Formula, Space group, System, Method, Remark, Result
Tl4InBr5, I4/m, "(100) surface, 5.2 Å thick film", PBEsol, -, surface energy per unit area 0.13 J m-2
WVS4, Cm, "sheet, 1 layer", rev-vdW-DF2, -, work function φ 6.05 eV
C14 Laves phase ScTc2, P63/mmc, "Mg substituting for Sc, 1 in 12", PBEsol, -, substitutional energy 1.12 eV
Y2ScHf3Ir6, Immm, -, r2SCAN, -, atomic volume 18.0 Å3/atom
HfNbN, P4/nmm, -, r2SCAN, -, atomic volume 14.1 Å3/atom
CaScSb, I4/mmm, -, mBEEF, -, mean density of states in a window of roughly ±0.2 eV centred on E_F 1.019 states/eV per atom
Sn3PtS4Se4, Pm, "neutral oxygen at an interstitial site (O_i), 24 atoms per supercell, pure elements as reference", r2SCAN+D3(BJ), -, energy of formation -1.05 eV
AuBi2Sb, R-3m, "(10-10) surface, 5.0 Å thick film", r2SCAN+D4+SOC, doubtful: it includes the strain energy of another functional's geometry, surface energy per unit area 0.36 J m-2
MnFe2, Fmmm, "(001) surface, 6.0 Å film", LDA, doubtful: it includes the strain energy of another functional's geometry, surface energy per unit area 3.43 J m-2
ordered Mg0.2Zn0.8, C2/m, "indium replacing zinc (In_Zn) (site 1 of 2), 1/24 substitution", HSE06, doubtful, mean density of states in a window of roughly ±0.4 eV centred on E_F 0.270 states/eV per atom
MoReS2Te2, Cm, -, r2SCAN+D3(BJ), -, formation energy from the elements -0.45 eV atom⁻¹
Ca3Co4Si4, I-42m, -, HSE06, -, mean density of states in a window of roughly ±0.4 eV centred on E_F 0.418 states/eV per atom
LaCoC, P21/c, -, PBEsol, -, mean density of states in a window of roughly ±0.4 eV centred on E_F 0.545 states/eV per atom
Ca2PdCuP2, P-6m2, "magnesium replacing calcium (Mg_Ca), 1/18 substitution", optB88-vdW, -, mean density of states in a window of roughly ±0.4 eV centred on E_F 0.217 states/eV per atom
NiGaAlO4, Imma, "indium replacing gallium (In_Ga), 1/4 substitution", r2SCAN, not the ground state, unit-cell parameter a 5.755 Å; lattice parameter b 5.827 Å; unit-cell edge length c 8.277 Å; mean distance between the dopant and its 4 nearest neighbours 2.027 Å; volume change per atom 2.966 %
calcium-intercalated graphite (CaC6), -, -, HSE06, -, mean density of states in a window of roughly ±0.4 eV centred on E_F 0.166 states/eV per atom
RuAsS, P21, -, HSE06, -, atomic volume 15.9 Å3/atom
Hf6GaSb2, P-62m, -, MACE-MPA-0 (machine-learned potential), -, atomic volume 21.0 Å3/atom
Mg6In8Ga, R-3, -, WC, -, mean density of states in a window of roughly ±0.4 eV centred on E_F 0.416 states/eV per atom
PtNi3, R-3m, "(10-10) surface, 6.0 Å film", BEEF-vdW, -, mean density of states in a window of roughly ±0.2 eV centred on E_F 1.660 states/eV per atom; degree of spin polarisation around E_F -73.99 %; highest spin magnetic moment among all atomic sites 0.846 μB
Ta3W4, I4/mmm, "(101) surface, 9.5 Å thick film", r2SCAN+SOC, -, mean density of states in a window of roughly ±0.2 eV centred on E_F 0.849 states/eV per atom
TaMoN, P4/nmm, "niobium replacing tantalum (Nb_Ta), 1/8 substitution", LDA, -, mean density of states in a window of roughly ±0.4 eV centred on E_F 0.289 states/eV per atom
CrAl7, Fm-3m, "neutral N interstitial, 32-atom cell", r2SCAN, doubtful, net spin magnetic moment per cell 13.47 μB
Sc5Cu4Al, -, "film with its surfaces parallel to the (101) planes, approximately 13 Å thick, {510} in cubic notation, with palladium replacing the outermost copper", PBEsol, -, mean density of states in a window of roughly ±0.2 eV centred on E_F 0.832 states/eV per atom; degree of spin polarisation around E_F 2.86 %; highest spin magnetic moment among all atomic sites 0.143 μB